Calculated properties

[r²SCAN+rVV10] Al-doped monoclinic HfO₂ (P21/c) with Al on 12.5% of cation sites and charge-compensating vacancies on 3.12% of O sites, fully relaxed Hf₂₈Al₄O₆₂ supercell, one special quasi-random structure: density = 9.526 g/cm³, effective polar phonon frequency = 343 cm-1
[transition-state theory on ωB97M-V//r²SCAN+rVV10] a-SiO₂ (F coverage: 4.1 nm⁻²), reaction Mo(CO)6 → Mo(CO)5* + CO, 1.45 nm² supercell, gas pressure 10 Pa (remark: r2SCAN+rVV10 missed its lab check on sticking probabilities; one patch of a glass that a learned potential made; the saddle may be that of another motion; the slab has a lower form): log10 of the net rate per site in s⁻¹, ignoring competing reactions (150 °C) = -9.2, log10 of the net rate per site in s⁻¹, ignoring competing reactions (250 °C) = -7.2, log10 of the net rate per site in s⁻¹, ignoring competing reactions (350 °C) = -5.9, log10 of the net rate per site in s⁻¹, ignoring competing reactions (450 °C) = -4.9
[r²SCAN+rVV10] dimerized silicon (100)-(2×1) whose dimers each carry one hydrogen atom and one NH₂ group, the latter always on the same side of the row, reaction NH2* + aniline → NHPh* + NH3 (surface group's replacement), in-plane supercell area of 1.18 nm² (remark: its k-points omit Γ, so the gap may be too wide): lowest unoccupied level of the slab (after the step, with any gaseous product gone, relative to vacuum) = -3.02 eV
[r²SCAN+rVV10] freestanding Hf₀.₅Zr₀.₅O₂ membrane with (111) faces and 5 cation layers, derived from the centrosymmetric Pbcn polymorph, Miller indices referred to a 4.9 × 5.7 × 5.2 Å cell, alternating Hf and Zr planes, under +1.5% biaxial strain, clean surfaces (remark: not checked against measurements; the k-mesh can miss a band edge): ionisation energy (face with the higher vacuum level) = 6.94 eV, ionisation energy (face with the lower vacuum level) = 6.83 eV, electron affinity (face with the higher vacuum level) = 2.72 eV, electron affinity (face with the lower vacuum level) = 2.60 eV, calculated band gap (counting any surface states) = 4.22 eV